formula, space group, case, functional, remark, result, measured
Al2Co2Ti, I4/mmm, "Sn_Al, 1 of 10 replaced", MS1, -, electronic DOS in a window of about ±0.4 eV centered on the Fermi energy 0.736 states/eV per atom; degree of spin polarisation around EF -20.18 %; total magnetic moment per cell 13.88 Bohr magnetons; maximum local spin moment 1.509 Bohr magnetons, -
SnAg5, R32, "Pb_Sn, dopant: Pb, 12.5%", MVS, -, electronic DOS in a window of about ±0.4 eV centered on the Fermi energy 0.261 states/eV per atom, -
In4GaAlSb6, Pmm2, "P substituting for Sb (site 1 of 6), 1 in 12", r2SCAN meta-GGA, doubtful, electronic DOS in a window of about ±0.4 eV centered on the Fermi energy 0.347 states/eV per atom, -
Ni2SrP2(100) slab, I4/mmm, film thickness 15.6 Å, r2SCAN meta-GGA, -, electronic DOS in a window of about ±0.2 eV centered on the Fermi energy 0.619 states/eV per atom, -
LaZnAl, C2/m, -, r2SCAN meta-GGA, -, average volume per atom 23.1 Å³ per atom, -
CaAgGe2, P21/m, -, PET-OMat-S (machine-learned potential), -, lowest optical-branch frequency at the BZ center (negative for an imaginary mode) 58.97 cm⁻¹, -
Pb6STeSe4, Cm, -, DFT (PBEsol), -, average volume per atom 28.6 Å³ per atom, -
LaPdSiGe, Amm2, -, DFT (PBEsol), -, average volume per atom 19.9 Å³ per atom, -
MoScC2, -, "thin film exposing the (11-20) face, roughly 8 angstroms thick, using the ordered phase's crystallographic axes, outermost scandium atoms replaced by yttrium", HISS, -, calculated VBM–CBM gap 0.00 eV, -
BiInNi3(11-20) slab, P-6m2, film thickness 8.5 Å, r2SCAN meta-GGA, -, surface energy 0.86 J m⁻², -
LiNaTe(010) slab, Pnma, film thickness 9.1 Å, DFT (PBEsol), -, E_vac − E_VBM 4.58 eV, -
Ga4As3Bi, P-43m, -, PBEsol+D3, -, E_f -0.18 eV per atom, -
hexagonal Ga2S3, -, "Sb_Ga (site 1 of 2), 1 of 12 replaced", DFT (PBEsol), -, ΔE_sub 1.90 eV, -
Sr2CaPbS4, P2/m, "neutral Ca-on-Sr antisite (site 1 of 2), 32-atom cell, from the pure elements", PET-MAD-S 1.6 (machine-learned potential), -, defect formation energy 0.03 eV, -
Nb5Ta2, I4/mmm, "neutral Va_Nb (site 1 of 3), supercell of 35 atoms", r2SCAN meta-GGA, -, average outward movement of the atoms coordinating the defect site -0.077 Å; maximum host-atom displacement 0.089 Å, -
gamma2-Mn5Al8, R3m, "Zn substituting for Mn (next to 6 Al and 6 Mn), 1 in 10", HISS, -, electronic DOS in a window of about ±0.4 eV centered on the Fermi energy 0.338 states/eV per atom; degree of spin polarisation around EF -22.14 %; total magnetic moment per cell 31.11 Bohr magnetons; maximum local spin moment 3.901 Bohr magnetons, -
InN, -, "W_In, 1 of 18 replaced", HSE06 hybrid DFT, -, calculated largest energy gap near the Fermi level 0.661 eV; calculated occupied-unoccupied gap 0.000 eV, "undoped InN (wurtzite, P63mc): band gap 0.7 eV (298 K, approximate)"
MgSiPAs(010) slab, Cc, film thickness 4.1 Å, DFT-LDA, -, E_vac − E_VBM 5.70 eV, -
Ga2RhSc3, P4/mmm, "neutral Sc_Ga, supercell of 24 atoms", r2SCAN meta-GGA, -, maximum host-atom displacement 0.245 Å, -
Ge3SiC, Cm, "N_C (next to 3 Ge and 1 Si), 1 of 6 replaced", DFT-LDA, doubtful: it includes the strain energy of another functional's geometry, ΔE_sub -1.05 eV, -
GaCuAu4, Cmmm, -, r²SCAN+rVV10, -, average volume per atom 15.9 Å³ per atom, -
Sn7Au2Ni4, C2/m, -, r2SCAN meta-GGA, -, average volume per atom 19.3 Å³ per atom, -
BiLuO3, R3c, -, DFT-LDA, -, calculated largest energy gap near the Fermi level 3.103 eV; calculated occupied-unoccupied gap 3.103 eV, -
FeCr2S4, C2/m, "(010) surface, 6.2 Å film", r2SCAN meta-GGA, -, magnetization M 1.15 μ_B/atom, -